Computed values

an MFM capacitor at 0 V (ferroelectric: tetragonal P4mm PbTiO₃ (001), both electrodes: Pt (001)) (17 cation planes, TiO₂ termination, platinum (fcc) strained to fit the film, abrupt single-domain model, aluminum replacing every outermost cation at the top interface, P directed toward the top, counting planes from the interface P points away from) was studied in r2SCAN+rVV10 (remark: not checked against measurements), where its average Bader charge of the cations in cation plane 13 equals 2.30 e, its average Bader charge of the cations in cation plane 14 equals 1.43 e, its average Bader charge of the cations in cation plane 15 equals 2.31 e, its average Bader charge of the cations in cation plane 16 equals 1.40 e and its average Bader charge of the cations in cation plane 17 equals 2.49 e. Within r2SCAN+rVV10, a VN(001)/P4mm-KNbO₃(001)/VN(001) capacitor under short-circuit boundary conditions (17 cation planes thick, ending in KO, rock-salt VN strained to fit the film, started as one domain, polarity named as it started, planes counted from the interface that the polarization points away from) (remark: not checked against measurements; the film split into two opposed domains, so its polarization and field are only means) is found to have an average Bader charge of the cations in cation plane 13 of 0.83 e, an average Bader charge of the cations in cation plane 14 of 2.79 e, an average Bader charge of the cations in cation plane 15 of 0.83 e, an average Bader charge of the cations in cation plane 16 of 2.72 e and an average Bader charge of the cations in cation plane 17 of 0.81 e. a Pt(001) top electrode / P4mm PbTiO₃(001) / SrO-terminated SrRuO₃(001) bottom electrode stack under short-circuit conditions (17 cation planes thick, ending in TiO2, cubic perovskite SrRuO3 and fcc Pt strained to fit the film, abrupt single-domain model, polarized away from the top interface, reached by spontaneous reversal from the opposite polarity, planes counted from the interface that the polarization points away from) was studied in r2SCAN+rVV10 (remark: not checked against measurements), where its average Bader charge of the cations in cation plane 13 equals 2.30 e, its average Bader charge of the cations in cation plane 14 equals 1.43 e, its average Bader charge of the cations in cation plane 15 equals 2.29 e, its average Bader charge of the cations in cation plane 16 equals 1.43 e and its average Bader charge of the cations in cation plane 17 equals 2.27 e.